Computed values

| Crystal | System | Theory | Remark | log₁₀ of the net reaction rate per surface site (s⁻¹) at 150 °C, side reactions ignored | log₁₀ of the net reaction rate per surface site (s⁻¹) at 250 °C, side reactions ignored | log₁₀ of the net reaction rate per surface site (s⁻¹) at 350 °C, side reactions ignored |
|---|---|---|---|---|---|---|
| a-SiO2 slab with 4.1 surface OH per nm² | reaction O-H* + HfCp2Cl2 → O-Hf(C5H5)2Cl* + HCl (HfCp2Cl2 = dichlorobis(cyclopentadienyl)hafnium) at a full inhibitor layer of acetic acid (bound by AcOH + OH* → C2H3O2* + H2O; 3.4 per nm²), 1.45 nm² cell, gas at 10 Pa | transition-state theory on optB88-vdW//r²SCAN+rVV10 | not checked against measurements; a spectator ligand has slipped on or left its metal; an unconfirmed saddle; one patch of a glass that a learned potential made; the slab has a lower form; with estimated vibrations | -21.5 | -18.0 | -15.6 |